First-principles data

Sn2Nb3Ti2 (space group C2/m, #12) was studied in r2SCAN meta-GGA, where its states at the Fermi level equals 0.77 per eV per atom.
Within r2SCAN meta-GGA, Zn4Sr (space group I4/mmm, #139) is found to have a states at the Fermi level of 0.48 per eV per atom.
InRhCa3 (space group Fmmm, #69) was studied in r2SCAN meta-GGA, where its states at the Fermi level equals 0.59 per eV per atom.
Zr4ScSe8 (space group R-3m, #166) was studied in r2SCAN meta-GGA, where its states at the Fermi level equals 0.38 per eV per atom.
Within r2SCAN meta-GGA, Ga4AgPd3Y2 (space group P-4m2, #115) is found to have a states at the Fermi level of 0.53 per eV per atom.
Within r2SCAN meta-GGA, Cr4P3 (space group C2/m, #12) is found to have a states at the Fermi level of 0.44 per eV per atom.
Zn2Ag5Ca5 (space group C2/m, #12) was studied in r2SCAN meta-GGA, where its states at the Fermi level equals 0.51 per eV per atom.
Ni4CoMo (space group C2/m, #12) was studied in r2SCAN meta-GGA, where its states at the Fermi level equals 0.65 per eV per atom.
ZrCu4Ag (space group F-43m) was studied in r2SCAN meta-GGA, where its states at the Fermi level equals 0.61 per eV per atom.
Ti3AuC (space group P21/m) was studied in r2SCAN meta-GGA, where its states at the Fermi level equals 0.61 per eV per atom.
SrBaSb (space group F-43m, #216) was studied in r²SCAN+rVV10, where its states at the Fermi level equals 0.52 per eV per atom.
MoV2NbTe8 (space group Pmm2, #25) was studied in r²SCAN+rVV10, where its states at the Fermi level equals 0.29 per eV per atom.
Ni2NbAl (space group Fm-3m) was studied in r2SCAN meta-GGA, where its states at the Fermi level equals 0.54 per eV per atom.
Within r2SCAN meta-GGA, AlPd8Te2 (space group C2/m, #12) is found to have a states at the Fermi level of 0.36 per eV per atom.
Within r2SCAN meta-GGA, Al11Zn18 (space group Cm, #8) is found to have a states at the Fermi level of 0.29 per eV per atom.
Within r2SCAN meta-GGA, WPt6Au (space group P4/mmm) is found to have a states at the Fermi level of 0.63 per eV per atom.
Within r2SCAN meta-GGA, CuIrRh (space group P4/nmm, #129) is found to have a states at the Fermi level of 0.85 per eV per atom.
AlSb2O6 (space group P321) was studied in r2SCAN meta-GGA, where its states at the Fermi level equals 0.17 per eV per atom.
Within r2SCAN meta-GGA, PdIrSrGe2 (space group I-4m2, #119) is found to have a states at the Fermi level of 0.58 per eV per atom.
Within r2SCAN meta-GGA, PdIrSb (space group P21/m, #11) is found to have a states at the Fermi level of 0.20 per eV per atom.
Within r2SCAN meta-GGA, Pd6Sr2Sb3 (space group P-62m, #189) is found to have a states at the Fermi level of 0.23 per eV per atom.
Within r2SCAN meta-GGA, InPt2La5 (space group I4/mcm, #140) is found to have a states at the Fermi level of 0.88 per eV per atom.
Zn17MgSr (space group R3m, #160) was studied in r2SCAN meta-GGA, where its states at the Fermi level equals 0.29 per eV per atom.
Y8GeP3Te4 (space group R-3m) was studied in r²SCAN+rVV10, where its states at the Fermi level equals 0.34 per eV per atom.
In2CoLa6 (space group C2/m, #12) was studied in r2SCAN meta-GGA, where its states at the Fermi level equals 0.92 per eV per atom.
Within r²SCAN+U+rVV10, CuAgK2Cl5 (space group Cmc21, #36) is found to have a states at the Fermi level of 0.40 per eV per atom.
Within r2SCAN meta-GGA, Ir3VHf2 (space group R-3m, #166) is found to have a states at the Fermi level of 0.78 per eV per atom.
Within r2SCAN meta-GGA, Rh2CoHf3 (space group P4/mmm, #123) is found to have a states at the Fermi level of 0.60 per eV per atom.
Within r2SCAN meta-GGA, PtY6S5 (space group C2/m, #12) is found to have a states at the Fermi level of 0.27 per eV per atom.
Within r2SCAN meta-GGA, Sc3Au2Zn9 (space group Immm) is found to have a states at the Fermi level of 0.49 per eV per atom.
FeZrHf (space group C2/m, #12) was studied in r2SCAN meta-GGA, where its states at the Fermi level equals 0.77 per eV per atom.
BiSc4P3 (space group P63/mmc, #194) was studied in r2SCAN meta-GGA, where its states at the Fermi level equals 0.28 per eV per atom.